Calculated properties

transition-state theory on PBEsol predicts that an isolated Mg adatom at a close-packed step edge of Rh(100) (remark: the same calculation in r2SCAN+rVV10 missed its lab check on barriers) has a terrace hopping rate per path at 25 °C of 5300 s⁻¹, a terrace hopping rate per path at 100 °C of 330000 s⁻¹, a terrace hopping rate per path at 250 °C of 3.8e+07 s⁻¹ and a terrace hopping rate per path at 400 °C of 5.1e+08 s⁻¹.

transition-state theory on r2SCAN+rVV10 predicts that the Sb monomer at an A step (square microfacet) on Ag(111) (remark: this method missed its lab check on barriers; only a scale, as the barrier is under 3 kT) has a terrace hopping rate per path at 100 °C of 1.5e+11 s⁻¹, a terrace hopping rate per path at 250 °C of 3e+11 s⁻¹ and a terrace hopping rate per path at 400 °C of 4.5e+11 s⁻¹.

transition-state theory on r2SCAN+rVV10 with PBEsol's prefactor predicts that a single Mn adatom at an A step (with a square microfacet) of Pd(111) (remark: this method missed its lab check on barriers; the slab's magnetism may be an artefact) has a terrace hopping rate per path at 25 °C of 4.3e+10 s⁻¹ and a terrace hopping rate per path at 100 °C of 9.6e+10 s⁻¹.

transition-state theory on r2SCAN+rVV10 with RPBE's prefactor predicts that the Hf monomer at an A step (square microfacet) on Co(0001) (remark: this method missed its lab check on barriers; only a scale, as the barrier is under 3 kT) has a terrace hopping rate per path at 400 °C of 1.4e+11 s⁻¹.

transition-state theory on r2SCAN+rVV10 with PBEsol's prefactor predicts that the Sn monomer at an A step (square microfacet) on Ru(0001) (remark: this method missed its lab check on barriers; the slab's magnetism may be an artefact; only a scale, as the barrier is under 3 kT) has a terrace hopping rate per path at 400 °C of 1.3e+11 s⁻¹.

transition-state theory on r2SCAN+rVV10 gives a single Mn adatom at an A step (with a square microfacet) of Re(0001) (remark: this method missed its lab check on barriers; functionals disagree on its spin; only a scale, as the barrier is under 3 kT) a terrace hopping rate per path at 25 °C of 2.1e+11 s⁻¹, a terrace hopping rate per path at 100 °C of 3.1e+11 s⁻¹, a terrace hopping rate per path at 250 °C of 4.8e+11 s⁻¹ and a terrace hopping rate per path at 400 °C of 6.1e+11 s⁻¹.

transition-state theory on r2SCAN+rVV10 with PBEsol's prefactor gives isolated In(ads) at step B (triangular microfacet) of Pt(111) (remark: this method missed its lab check on barriers; the slab's magnetism may be an artefact) a terrace hopping rate per path at 25 °C of 1.4e+10 s⁻¹ and a terrace hopping rate per path at 100 °C of 3.5e+10 s⁻¹.